Computed values

Task: estimate the rev-vdW-DF2 result for the reaction MoH2Cp2* + O* → MoH2(cyclo[CCHCHCHCH])(Cp)* + OH* on Mo(321) (remark: a much lower path may exist).
Answer: carbon-hydrogen distance in the activated complex (bond being broken) 1.52 Å, dTS(H-O), forming bond 1.20 Å, magnitude of the TS imaginary frequency with the slab atoms held fixed 1359 cm-1, net Bader charge of the adsorbate at the transition state -1.74 e and zero-point energy contribution to the forward activation barrier -0.02 eV

Q: What does rev-vdW-DF2 give for the surface step C₂H₅* + O* → CH₃CH* + OH* on the (101̄1) face of ruthenium?
A: The carbon-hydrogen distance in the activated complex (bond being broken) is 1.45 Å, the dTS(H-O), forming bond is 1.38 Å, the magnitude of the TS imaginary frequency with the slab atoms held fixed is 1458 cm-1, the net Bader charge of the adsorbate at the transition state is -0.99 e and the zero-point energy contribution to the forward activation barrier is -0.17 eV.

Task: estimate the rev-vdW-DF2 result for the dissociation of adsorbed CH₃CHOH into adsorbed CH₃COH and H on Rh(111).
Answer: carbon-hydrogen distance in the activated complex (bond being broken) 1.49 Å, magnitude of the TS imaginary frequency with the slab atoms held fixed 682 cm-1, net Bader charge of the adsorbate at the transition state -0.11 e and zero-point energy contribution to the forward activation barrier -0.15 eV

Q: What does rev-vdW-DF2 give for the reaction Ni(CH2CHCH2)(Cp)* → Ni(cyclo[CCHCHCHCH])(CH2CHCH2)* + H* on Ni(111)?
A: The carbon-hydrogen distance in the activated complex (bond being broken) is 1.65 Å, the magnitude of the TS imaginary frequency with the slab atoms held fixed is 817 cm-1, the net Bader charge of the adsorbate at the transition state is -0.18 e and the zero-point energy contribution to the forward activation barrier is -0.11 eV.

Q: What does rev-vdW-DF2 give for the dissociation of adsorbed CH₂CHCH₂O into adsorbed CH₂CHCHO and H on Cu(111)?
A: The carbon-hydrogen distance in the activated complex (bond being broken) is 1.60 Å, the magnitude of the TS imaginary frequency with the slab atoms held fixed is 939 cm-1, the net Bader charge of the adsorbate at the transition state is -0.62 e and the zero-point energy contribution to the forward activation barrier is -0.19 eV.

Q: What does rev-vdW-DF2 give for the elementary step CH₃CH₂CH* + * → CH₃CH₂C* + H* on RuAl(100) with Al termination?
A: The carbon-hydrogen distance in the activated complex (bond being broken) is 1.94 Å, the magnitude of the TS imaginary frequency with the slab atoms held fixed is 590 cm-1, the net Bader charge of the adsorbate at the transition state is -1.75 e and the zero-point energy contribution to the forward activation barrier is -0.15 eV.

Q: What does rev-vdW-DF2 give for the surface reaction cyclo[CCHCHCHCHCH](ads) → cyclo[CCCHCHCHCH](ads) + H(ads) on Ir(111)?
A: The carbon-hydrogen distance in the activated complex (bond being broken) is 1.23 Å, the magnitude of the TS imaginary frequency with the slab atoms held fixed is 42 cm-1, the net Bader charge of the adsorbate at the transition state is -0.11 e and the zero-point energy contribution to the forward activation barrier is -0.07 eV.

Task: estimate the rev-vdW-DF2 result for CHNH₂* → CNH₂* + H* on the Si-terminated tetragonal MoSi₂(112) surface.
Answer: carbon-hydrogen distance in the activated complex (bond being broken) 1.64 Å, magnitude of the TS imaginary frequency with the slab atoms held fixed 771 cm-1, net Bader charge of the adsorbate at the transition state -1.40 e and zero-point energy contribution to the forward activation barrier -0.15 eV

Task: estimate the rev-vdW-DF2 result for the surface reaction CH₂CC* → CHCC* + H* on the Ni-terminated δ-Ni₂Si(100) surface (axes b < a < c).
Answer: carbon-hydrogen distance in the activated complex (bond being broken) 1.69 Å, magnitude of the TS imaginary frequency with the slab atoms held fixed 698 cm-1, net Bader charge of the adsorbate at the transition state -1.06 e and zero-point energy contribution to the forward activation barrier -0.16 eV

Task: estimate the rev-vdW-DF2 result for *CH₃N → *CH₂N + *H on C54-TiSi₂(111) (Si-terminated).
Answer: carbon-hydrogen distance in the activated complex (bond being broken) 1.67 Å, magnitude of the TS imaginary frequency with the slab atoms held fixed 891 cm-1, net Bader charge of the adsorbate at the transition state -1.68 e and zero-point energy contribution to the forward activation barrier -0.15 eV

Q: What does rev-vdW-DF2 give for the reaction Ti(CH3)2Cp2* → Ti(cyclo[CCHCHCHCH])(CH3)2(Cp)* + H* on Al-terminated Al3Ti(110) precovered with 2.7 CH3CH(CH2)CH3 per nm² (simulation cell of 1.87 nm² in the surface plane) (remark: the barrier may be too high, as the path starts above the reactants' lowest state)?
A: The carbon-hydrogen distance in the activated complex (bond being broken) is 1.21 Å, the magnitude of the TS imaginary frequency with the slab atoms held fixed is 123 cm-1, the net Bader charge of the adsorbate at the transition state is -0.76 e and the zero-point energy contribution to the forward activation barrier is -0.14 eV.

Q: What does rev-vdW-DF2 give for CH₃CH₂CH* → CH₃CH₂C* + H* on the Sc/Si-terminated ScSi(010) surface (lattice constants c < a < b) (remark: the program warned about an electronic state)?
A: The carbon-hydrogen distance in the activated complex (bond being broken) is 1.61 Å, the magnitude of the TS imaginary frequency with the slab atoms held fixed is 1026 cm-1, the net Bader charge of the adsorbate at the transition state is -1.89 e and the zero-point energy contribution to the forward activation barrier is -0.14 eV.

Q: What does rev-vdW-DF2 give for the reaction CH3CCCCH3* → CH3CCCCH2* + H* on Co/Si-terminated CoSi2(110)?
A: The carbon-hydrogen distance in the activated complex (bond being broken) is 1.56 Å, the magnitude of the TS imaginary frequency with the slab atoms held fixed is 815 cm-1, the net Bader charge of the adsorbate at the transition state is -2.09 e and the zero-point energy contribution to the forward activation barrier is -0.13 eV.

Task: estimate the rev-vdW-DF2 result for CH₃NH₂(ads) → CH₂NH₂(ads) + H(ads) on TiN(100) with mixed N/Ti termination.
Answer: carbon-hydrogen distance in the activated complex (bond being broken) 1.57 Å, magnitude of the TS imaginary frequency with the slab atoms held fixed 539 cm-1, net Bader charge of the adsorbate at the transition state -0.10 e and zero-point energy contribution to the forward activation barrier -0.15 eV

Q: What does rev-vdW-DF2 give for the reaction Ir(CH2CHCH2)2* → Ir(CH2CHCH2)(CH2CHCH)* + H* on Al/Ir-terminated IrAl(110)?
A: The carbon-hydrogen distance in the activated complex (bond being broken) is 1.41 Å, the magnitude of the TS imaginary frequency with the slab atoms held fixed is 445 cm-1, the net Bader charge of the adsorbate at the transition state is -1.02 e and the zero-point energy contribution to the forward activation barrier is -0.09 eV.

Task: estimate the rev-vdW-DF2 result for the reaction CH2CH* → C2H2* + H* on Si-terminated IrSi(011) (axes b < a < c).
Answer: carbon-hydrogen distance in the activated complex (bond being broken) 1.60 Å, magnitude of the TS imaginary frequency with the slab atoms held fixed 674 cm-1, net Bader charge of the adsorbate at the transition state -1.37 e and zero-point energy contribution to the forward activation barrier -0.14 eV